Computed values

α-Al2O3, Nb-on-Al substitution (Nb_Al), charge state +2 | r2SCAN | on-site force constant of Nb (softest direction): 30.6 eV/Å² | on-site force constant of Nb (intermediate direction): 39.6 eV/Å² | on-site force constant of Nb (stiffest direction): 39.6 eV/Å²
zinc blende GeSi (#216), Nb-on-Ge substitution (Nb_Ge), ordered approximant, charge state q = +1, with Nb off-centering | r2SCAN | on-site force constant of Nb (softest direction): 6.6 eV/Å² | on-site force constant of Nb (intermediate direction): 17.4 eV/Å² | on-site force constant of Nb (stiffest direction): 17.4 eV/Å²
diamond cubic Si, Nb at a substitutional site (Nb_Si), q = -1, spin state 2S = 2 | PBEsol (remark: from a small supercell, whose images affect the defect strongly) | on-site force constant of Nb (in any direction): 13.1 eV/Å²
ZnInGaO4 (#160), Nb-on-In substitution (Nb_In), ordered structure, +2 charge state | PBEsol (remark: its small supercell probably lowers the symmetry) | on-site force constant of Nb (softest direction): 14.5 eV/Å² | on-site force constant of Nb (intermediate direction): 24.9 eV/Å² | on-site force constant of Nb (stiffest direction): 24.9 eV/Å²